Simulation summary

| crystal | symmetry | system | method | remark | result |
|---|---|---|---|---|---|
| monoclinic ZrO₂ | - | Mn replacing Zr, charge +2, spin 1/2, about C1 symmetry, nucleus: O with 1 Mn at 1.87 Å and 2 Zr at 2.10 Å, 1.87 Å from the atom with the most spin | HSE06 | the ground state is unsure; may be spin-contaminated | smallest-magnitude principal value of the ¹⁷O hyperfine tensor -7.45 MHz; ¹⁷O HFC principal value Aii (second largest in magnitude) -15.5 MHz; principal component of A(¹⁷O) with the largest absolute value 31.2 MHz; core-polarization contribution to the ¹⁷O isotropic hyperfine coupling constant -5.80 MHz |
| the gas-phase ligand exchange Sc(C2H5)2Cl + Zn(C2H5)2 → Sc(C2H5)3 + Zn(C2H5)Cl | - | - | collision-limit rate theory on CCSD(T)//ωB97X-D3(BJ) | not checked against measurements; no saddle was found, and the real rate may be far lower | log10 k∞ at 100 °C (upper limit, k∞ in cm³ molecule⁻¹ s⁻¹) -20.9; log10 k∞ at 200 °C (upper limit, k∞ in cm³ molecule⁻¹ s⁻¹) -18.4; log10 k∞ at 300 °C (upper limit, k∞ in cm³ molecule⁻¹ s⁻¹) -16.8; log10 k∞ at 400 °C (upper limit, k∞ in cm³ molecule⁻¹ s⁻¹) -15.6 |
| shorted capacitor of wurtzite AlN (0001) on Pt(111) and under Ti-ended TiN(111) | - | 8 cation planes thick, fcc Pt and rock-salt TiN strained to fit the film, abrupt single-domain model, polarized toward the top interface | r2SCAN+rVV10 | not checked against measurements; an electrode reconstructed | zero-field surface-normal polarization of the local structure at mid-thickness (layered hexagonal P6₃/mmc phase taken as P = 0) 132.5 μC/cm2; electric displacement field (D) at the film midplane 130.4 μC/cm2; out-of-plane strain at the film centre with respect to bulk constrained to the same in-plane lattice -0.3 % |
| bromine-assisted abstraction N₂H₄* + Br* → NH₂NH* + HBr* on Mo(321) precovered with 6.3 Br per nm² | - | supercell area of 1.11 nm² | harmonic transition-state theory on r2SCAN+rVV10//rev-vdW-DF2 | the same calculation in rev-vdW-DF2 missed its lab check on clean surfaces' barriers; the layer rearranges into a higher form than its reference, and a lower one may exist | lg(kf/s⁻¹) at 200 °C, site-normalised, unit coverages -5.2; lg(kf/s⁻¹) at 300 °C, site-normalised, unit coverages -2.0; lg(kf/s⁻¹) at 400 °C, site-normalised, unit coverages 0.3; log10(k_rev/s⁻¹) at 300 °C, per site at unit coverages 7.0 |
| EtCpH adsorbed on the Ir(100) surface | - | EtCpH: 1-ethylcyclopentadiene | r2SCAN+rVV10//rev-vdW-DF2 | the same calculation in rev-vdW-DF2 missed its lab check on binding energies | Gibbs adsorption energy within the harmonic approximation at 200 °C and 10 Pa -2.10 eV; Gibbs adsorption energy within the harmonic approximation at 300 °C and 10 Pa -1.79 eV; Gibbs adsorption energy within the harmonic approximation at 400 °C and 10 Pa -1.48 eV |
| (101̄0) face of beta-Si₃N₄ bearing 4.5 NH₂ and 4.5 NH species per square nanometre | - | C atom (bonded to 3 H and In; C-In 2.21 Å; one of 2 alike) of intact adsorbed InMe3, adsorption density 0.76 nm⁻² | PBEsol ΔSCF on r2SCAN+rVV10 geometries | its lab check passed, but had no case like this | C 1s binding energy (referenced to the vacuum level of the adsorbate-free surface, calibrated to one measured line) 287.74 eV |
| amorphous SiO₂ surface with OH at an areal density of 4.1 nm⁻² | - | Ti atom (in Br2Ti; bonded to 2 Br, and to 2 O of the surface) of the adsorbed product of the step O-H* + O-TiBr3* → (O)2TiBr2* + HBr (earlier: TiBr4 binds at O-H and loses Br as HBr), adsorption density 0.69 nm⁻² | r2SCAN+rVV10 | one small patch, and a learned potential made the glass; the surface is metastable, as it has a lower form; the product may have lower forms | bond length d(Ti-Br) 2.34 Å; shortest Ti–O_surf bond distance 1.77 Å; longest adsorbate–surface Ti–O bond 1.80 Å; vertical distance above the highest heavy atom of the adsorbate-free surface 0.2 Å |
| pristine bixbyite-type In₂O₃(111) | - | N atom (bonded to 2 C, and to In of the surface) of intact adsorbed pyridine, adsorption density 0.56 nm⁻² | HSE06 ΔSCF on r2SCAN+rVV10 geometries | - | N 1s binding energy (referenced to the vacuum level of the adsorbate-free surface, calibrated to one measured line) 405.24 eV |
| cleavage of the Zn–S bond by HCl in water for the Zn(OH)(H₂O)₂-SH cluster model of ZnS | - | route starting with metal binding of the new group, in 1 M pre-associated etchant with 3 extra explicit solvent waters | ωB97M-V/C-PCM//B3LYP-D4 | this method missed its lab check; the metal has fewer neighbors than in many solids, so may react far more easily than its film; the metal may hold too few waters; ωB97M-V's barriers on metals are below measured ones | free energy of activation ΔG_act (25 °C, max. rise from reactants or any prior minimum) 59.0 kJ/mol; log10 of the per-bond transition state theory rate in s⁻¹ at 25 °C with 1 M preformed etchant complex 2.5 |
| TiCl₄(ads) on Al₃Ti(110) with Al termination and a precoverage of 17.1 Al/nm² | - | supercell area of 1.4 nm² | r2SCAN+rVV10//rev-vdW-DF2 | the same calculation in rev-vdW-DF2 missed its lab check on clean surfaces; includes a transfer of charge that depends on the cell, and is probably overstated | energy of adsorption (negative = exothermic) -0.50 eV |
| TaC | Fm3̄m, No. 225 | helium trapped by the tantalum vacancy | r2SCAN+rVV10 on rescaled r2SCAN geometries | not checked against measurements | log10 of the vacancy concentration per host atom required to trap 50% of the He at 100 °C -68.3; log10 of the vacancy concentration per host atom required to trap 50% of the He at 400 °C -38.0; log10 of the vacancy concentration per host atom required to trap 50% of the He at 800 °C -23.9 |
| gas-phase dissociative ionization e⁻ + La(NH2)(OEt)2 → La(NH2)(OEt) + OEt⁺ (rearranged) + 2 e⁻ | - | - | ωB97M-V//ωB97X-D3(BJ) | not checked against measurements | 0 K thermochemical threshold energy 10.99 eV |
| Nb_6 cluster adsorbed on Pt(111) | - | unreacted with the surface | RPBE | the same calculation in r2SCAN+rVV10 missed its lab check | E(heaped or upright) − E(flat-lying) 0.44 eV |
| hydroxylated HfO₂(1̄11) of the monoclinic phase, with 2.3 terminal and 2.3 bridging OH groups per nm² | - | reaction O-H* + AsCl3 → O-AsCl2* + HCl (first ligand exchange), cell area 1.31 nm² | r2SCAN+rVV10 | the reference surface relaxed to a lower form; the surface rearranged as it relaxed | post-reaction HOMO level of the slab relative to E_vac (any gaseous by-product removed) -7.37 eV; vacuum-referenced LUMO level of the slab after the step and desorption of any gaseous product -3.13 eV; post-step minus pre-step surface dipole moment per cell (outward positive, any released gas excluded) -0.45 e Å |
| freestanding HfO₂ membrane with (1̄11) faces and 6 cation layers, derived from the monoclinic P21/c polymorph | - | 2 H₂O adsorbed per face, 2 Al for Hf and 1 O vacancy per 44 Å² cell, dopants in the outermost cation layer | LDA on r2SCAN+rVV10 geometries | the same calculation in r2SCAN+rVV10 missed its lab check; includes a lasting rearrangement of the host | ΔE_seg vs. mid-slab site (< 0 if segregation is favored) -1.120 eV per Al |
| ZrB₂ | P6/mmm, No. 191 | interstitial Ge atom | RPBE on r2SCAN geometries | not checked against measurements; may not be converged with the cell's size; it pushes an atom of B off its site | heat of solution of Ge from bulk germanium 8.43 eV |